Crystal; Space group; Theory; Result
Ni2B6O11; C2; r2SCAN+U; "density 4.06 g/cm³; energy above competing phases 34 meV/atom"
silicon dicarbodiimide; Pn-3m, no. 224; r²SCAN; "density 1.23 g/cm³; cohesive energy 5.79 eV/atom"
Li2Ni5Si3; R-3m; r²SCAN; net magnetic moment 0.00 μB per atom
Sr3MnTa2O9; P-3m1, no. 164; r2SCAN+U+rVV10; "density 6.92 g/cm³; energy above competing phases -19 meV/atom"
ThTa7N2; P4/mmm, no. 123; r²SCAN; formation energy -0.39 eV per atom
Li4Cu2PdO5; Pmmm, no. 47; r²SCAN; formation energy -1.36 eV per atom
HfMoO4(TeO3); P1, no. 1; HSE; calculated band gap 4.84 eV
Li2CrO3; Immm, no. 71; HSE; "largest atomic moment 1.72 μB; magnetisation 0.48 T; lead of parallel spins over the best other order 231 meV per magnetic atom"